When a surface Ru atom (bonded to H and 9 Ru, and to C of the adsorbate; 1.2 Å below the adsorbate-free surface's top heavy atom) beside reacted AlMe3 (split into C2H6Al (on O and Ru) and CH3 (on Ru)) on O(2×2)/Ru(0001) surface with hcp-site O at 1/4 ML coverage (0.99 nm⁻² coverage) is calculated with PBEsol ΔSCF on r²SCAN+rVV10 geometries (remark: its lab check passed, but had no case like this; other products may be lower), the core-level Ru 3d5/2 binding energy (from the Fermi level, calibrated to one measured line) is 279.68 eV and the core-level Ru 3d5/2 binding-energy shift (relative to the substrate's own line) is -0.31 eV.
When a surface Ru atom (bonded to H, 6 Al and 4 Ru, and to C of the adsorbate; level with the adsorbate-free surface's top heavy atom) beside reacted SiMe3(NHSiMe3) (split into C5H16NSi2 (on Ru) and CH3 (on Ru)) on bare (110) face of RuAl (1.00 nm⁻² coverage) is calculated with r²SCAN ΔSCF on r²SCAN+rVV10 geometries (remark: its lab check passed, but had no case like this; its calibration, in a metal, may not carry over; other products may be lower), the core-level Ru 3d5/2 binding energy (from the Fermi level, calibrated to one measured line) is 278.81 eV.